- MnNbO4 (P-1): HSE06 computed E_gap 2.72 eV
- TmSmO3 (Pnma, #62): r2SCAN+rVV10 (remark: 4f moments left out) magnetization M 0.00 μB/atom
- HoKO2 (R-3m, #166): r²SCAN incompressibility 93 GPa
- Rb2SiS3 (C2/m), (11-1) surface: r2SCAN+rVV10 ionization potential 4.52 eV
- Ga5Sc3O12 (Cm, #8): r²SCAN modulus of elasticity in shear 70 GPa, Young's modulus of elasticity 184 GPa
- Al2Th2C3 (Pnnm, #58): r²SCAN magnetization M 0.00 μB/atom
- LiSc2O (R-3m), (0001) surface: r²SCAN surface energy 0.77 J/m²
- USrBa2O6 (R-3, #148): a fit to the RPA's screening (on r2SCAN's bands) screening wave vector 1.37 Å⁻¹
- SnSeS (P2_1/c, #14): r2SCAN+rVV10 depth of the hole polaron level 0.70 eV, EST (hole) 0.11 eV
- Zr5HfSi4 (P4/m, #83): r²SCAN heat of formation -0.92 eV atom⁻¹
- Ti8C4N (R-3m, #166): r²SCAN computed E_gap 0.00 eV
- V3GeC (Cmcm), (130) surface: r²SCAN surface energy 1.77 J/m²
- CeCuSn (P63/mmc): r²SCAN heat of formation -0.60 eV atom⁻¹
- rock-salt ScN (Fm-3m): RPA on RPBE's orbitals, for r2SCAN+rVV10's lowest face surface energy γ (RPA) 1.54 J/m²
- Pd2InAl (Fm-3m): r²SCAN modulus of elasticity in shear 34 GPa, Young's modulus of elasticity 94 GPa
- rock-salt BaS (Fm-3m): r2SCAN+rVV10 computed direct gap Eg^dir 2.61 eV [measured: smallest direct gap 3.94 eV (NaCl structure, 2 K, at X)]